First-principles data

Within r²SCAN+rVV10, Sn(NMe2)4 adsorbed on bare amorphous InGaZnO4 (non-dissociative adsorption, θ = 0.86 nm⁻²) (remark: not checked against measurements; one small patch, and a learned potential made the glass) is found to have an adsorption energy (negative if bound) of -4.03 eV.
Within r²SCAN, the fluorine-hafnium pair (F_O–Hf_Si) in alpha-quartz silicon(IV) oxide (defect charge of +1) is found to have a q_Bader(O) for one atom 4.8 Å from the defect center of -1.61 e and a q_Bader(O) for one atom 6.0 Å from the defect center of -1.61 e.